First-principles data

[r²SCAN+rVV10 with HSE06 band edges] antimonselite (Sb2Se3), N_Se, Wyckoff 4c, x = 0.24, y = 0.25, z = 0.23, in the chemical potential limit that most favors the defect (remark: The perfect crystal gains by a distortion that a defect or a carrier set off in another calculation, so it is probably unstable at 0 K, and these numbers are for the undistorted form): E_form (EF at midgap) = 3.02 eV
[hybrid DFT (HSE06)] wurtzite BeSe (P63mc), interstitial Li: (0/1+) level relative to the valence band maximum = 4.02 eV, donor ionization energy (0/1+) = 0.10 eV
[DFT (r2SCAN)] Sn5Nb6 (Immm), (013) surface, outermost layer Nb, subsurface Nb2Sn6: E_vac − EF = 4.23 eV
[DFT (r2SCAN)] Mn2Sb3Te (Pm), (100) surface, outermost layer a half-occupied layer of Mn, subsurface Sb and, on the other side, outermost layer a half-occupied layer of Mn, subsurface Te: averaged surface energy E_surf = 0.58 J/m2, average of the principal surface stresses (mean of both faces, tension positive) = -0.1 N/m
[DFT (r2SCAN)] TaRuRhZn (F-43m), (111) surface, ending in Rh over Ta: E_vac − EF = 4.60 eV
[DFT (r2SCAN)] monoclinic HfO2 (P21/c), Ca_Hf-Al_Hf associate: metastable (3−/2−) level relative to the valence band maximum = 1.12 eV
[DFT (r2SCAN)] SnCu2SeS2 (Cmc21), (100) surface, outermost layer CuS, subsurface SnSe: surface relaxation Δz of the outer S atoms (relative to the slab center, outward positive) = 0.04 Å, surface relaxation Δz of the outer Cu atoms (relative to the slab center, outward positive) = -0.52 Å
[DFT (r2SCAN)] AlCr2C (R3m), (10-11) surface, outermost layer Cr, subsurface Al: E_vac − EF = 4.33 eV
[DFT (r2SCAN)] Ir2Y3 (I4/mcm), (001) surface, outermost layer YIr, subsurface 4 Y: E_vac − EF = 3.03 eV
[r²SCAN with HSE06 band edges] GaSr3N3 (P63/m), Vac_N (remark: further charges may be stable): (1+/2+) level relative to the valence band maximum = 0.53 eV, (1+/2+) level's depth below the conduction band minimum = 0.89 eV, (0/1+) level relative to the valence band maximum = 1.41 eV, donor ionization energy (0/1+) = 0.02 eV
[r²SCAN+U] TaVO4 (C2/m), (010) surface, ending in half a plane of TaVO4 over TaVO4: surface energy = 1.07 J/m2
[r²SCAN+rVV10] Zr5Te6 (P-3m1), (10-10) surface, ending in Te over 2 Te, 2 Zr and Zr: surface energy = 0.89 J/m2